Calculated properties

PET-OMAD-S (machine-learned potential) predicts that PbSnBe2As4 [I-4, No. 82] has a Voigt–Reuss–Hill shear modulus of 32.42 GPa, a modulus of elasticity (Hill average) of 82.57 GPa, an elastic tensor component C11 of 89.74 GPa, an elastic tensor component C12 of 46.96 GPa, an elastic tensor component C13 of 45.92 GPa and an elastic tensor component C33 of 89.80 GPa.
DFT (PBEsol) predicts that NaCdF3 [R3c] (+2% uniaxial strain along [11-20], other dimensions held) has a median photon energy of the optical transitions of 10.96 eV, an E_strain of 1.019 meV atom⁻¹ and a uniaxial normal stress (compression negative) of 1.726 GPa.